chlorine substituting for silicon at the Σ5 (310)[001] symmetric tilt grain boundary in fluorite CoSi$_{2}$, one Si atom replaced by solute per 0.89 nm² of GB, 1.2 Å from the boundary plane by r²SCAN (remark: not checked against measurements) => ΔE$_{seg}$ from a substitutional site in bulk CoSi$_{2}$ (negative = attractive) -0.61 eV
P substituting for Co at the coincidence interface of Si-terminated CoSi2(111) with N-terminated WC-type TaN(0001), 1 solute per 0.86 nm², 7:12 surface unit cell match, twist angle 10.9°, TaN strain -2.2% and -2.2% by PBEsol (remark: not checked against measurements; an idealized interface, with no sites tried inside the TaN; a lower structure may exist; the clean interface may be only metastable) => E$_{seg}$,min (from a substitutional site in bulk CoSi$_{2}$, negative if bound) -0.50 eV
Cl_Si at the CoSi$_{2}$(111)/3C-SiC(111) coincidence interface with Si termination on both sides, 1 solute per 1.10 nm², 9:13 surface unit cell match, twist angle 13.9°, SiC strain 1.5% and 1.5% by PBEsol (remark: not checked against measurements; an idealized interface, with no sites tried inside the SiC) => E$_{seg}$,min (from a substitutional site in bulk CoSi$_{2}$, negative if bound) -1.42 eV
Cl on an interfacial Si site (coincidence interface, Si-terminated CoSi$_{2}$(111) / β-Si$_{3}$N$_{4}$(0001)), solute in place of Si, 0.5 Å away from the interface plane, areal density one solute per 0.49 nm², 4:1 cell matching, rotation angle 0°, Si$_{3}$N$_{4}$ in-plane strains of -1.2% and -1.2% by r²SCAN (remark: not checked against measurements; an idealized interface, with no sites tried inside the Si3N4) => ΔE$_{seg}$ from a substitutional site in bulk CoSi$_{2}$ (negative = attractive) 0.04 eV
S substituting for Co at the coincidence interface of Si-terminated CoSi2(111) with Ru(0001), one impurity atom per 0.86 nm², near-coincidence match of 7:13 surface cells, in-plane rotation 5.2°, misfit accommodated by straining the ruthenium 2% and 2% by RPBE (remark: not checked against measurements; an idealized interface, with no sites tried inside the Ru) => E$_{seg}$,min (from a substitutional site in bulk CoSi$_{2}$, negative if bound) -0.47 eV
Cl substituting for Co at the coincidence interface of Si-terminated CoSi2(111) with two sheets of graphene, 1 solute atom/1.10 nm², supercell matching 3:7 surface cells, rotation θ = 10.9°, ε(graphene) = 0.1%, 0.1% by r2SCAN+rVV10 (remark: not checked against measurements; an idealized interface, with no sites tried inside the graphene; the solute relaxes over 1 Å off that site) => E$_{seg}$,min (from a substitutional site in bulk CoSi$_{2}$, negative if bound) -3.10 eV
Si substituting for Co at the coincidence interface of Si-terminated CoSi2(111) with N-terminated wurtzite AlN(000-1), 9:13 surface-cell coincidence at 13.9° rotation, AlN strained by 0.7% and 0.7%, one antisite atom per 1.10 nm² by PBEsol (remark: not checked against measurements; an idealized interface, with no sites tried inside the AlN) => E$_{seg}$,min (from a substitutional site in bulk CoSi$_{2}$, negative if bound) -0.67 eV
atom of carbon in place of silicon at the coincidence boundary between (0001)-oriented titanium and the Si-terminated (111) face of CoSi$_{2}$, one impurity atom per 0.86 nm², near-coincidence match of 7:12 surface cells, in-plane rotation 10.9°, misfit accommodated by straining the titanium -2.2% and -2.2% by PBEsol (remark: not checked against measurements; an idealized interface, with no sites tried inside the Ti; the partner has distorted; the interface was relaxed in a higher electronic state; the solute relaxes over 1 Å off that site) => E$_{seg}$,min (from a substitutional site in bulk CoSi$_{2}$, negative if bound) -2.21 eV